{"compound": "gas-phase dissociation InCl2(OPh)⁺ → InCl(OPh)⁺ (rearranged) + Cl", "method": "ωB97M-V//ωB97X-D3(BJ)", "remark": "not checked against measurements", "ΔE_diss(0 K) [eV]": 3.23}
{"compound": "the gas-phase dissociation BCl(AsH3)⁻ (rearranged) → B(AsH3) + Cl⁻", "method": "ωB97M-V//ωB97X-D3(BJ)", "remark": "not checked against measurements", "ΔE_diss(0 K) [eV]": 4.62}
{"compound": "the gas-phase dissociation SnH2(py)⁻ → SnH2⁻ + pyridine", "system": "py: pyridine", "method": "ωB97M-V//ωB97X-D3(BJ)", "remark": "not checked against measurements", "ΔE_diss(0 K) [eV]": 0.38}
{"compound": "the gas-phase dissociation CrCl⁺ → Cr + Cl⁺", "method": "ωB97M-V//ωB97X-D3(BJ)", "remark": "not checked against measurements", "ΔE_diss(0 K) [eV]": 8.71}